* amorphous phase of In-Ga-Zn-O with 2:1:2 cation stoichiometry, O atom (neighbours Ga at 1.89 Å (which has 5 O), Zn at 2.07 Å (3 O), Zn at 2.07 Å (4 O), Zn at 2.12 Å (5 O), Zn at 2.32 Å (4 O); 3.16 Å from the defect) at an O vacancy (charge 0; the missing O was bonded to 1 Ga and 3 Zn; nearest metals Zn at 1.2 Å, Ga at 1.9 Å, Zn at 2.3 Å, Zn at 2.6 Å and Zn at 3.6 Å): r²SCAN with half a core hole (remark: such values missed their lab check; a learned potential made the glass) O K-edge XAS onset shift vs. the same atom in the defect-free structure -0.04 eV, shift of the intensity-weighted mean energy of the O K-edge absorption vs. the same atom with the defect absent -0.13 eV
* the reaction N2H4* → NH2NH* + H* on Ir(111) precovered with 2.9 CH2CHCH2 per nm², 1.03 nm² cell: harmonic transition-state theory on rev-vdW-DF2 (remark: this method missed its lab check on clean surfaces' barriers; any barrier to entering the layer is left out) log10(reaction probability per collision from the gas) at 300 °C, site blocking by the layer ignored -0.1
* amorphous In-Zn oxide (In:Zn = 2:1), In atom (bonded to 5 O; 3.58 Å from the defect) at an O vacancy holding one H (charge +1; as H on metal; the missing O was bonded to 3 In; nearest metals In at 2.0 Å, In at 2.3 Å, In at 3.4 Å, In at 3.6 Å and In at 3.8 Å): LAK on r²SCAN geometries (remark: such values missed their lab check, which had only other elements; a learned potential made the glass) indium-115 quadrupolar coupling C_Q -162 MHz
* ordered Hf0.5Zr0.5O2 [Pc, monoclinic], Ga_Hf–Ga_Hf, polar orthorhombic phase, Hf and Zr in alternate (001) planes, charge -1, spin 1/2, about C1 symmetry, nucleus: Ga with 6 O at 1.90 to 2.16 Å, part of the defect, 1.9 Å from the atom with the most spin: PBEsol on HSE06 geometries (remark: this charge is never the stable one) ⁶⁹Ga quadrupolar coupling constant C_Q -20.1 MHz, atomic spin population (Voronoi partitioning) -0.007 electrons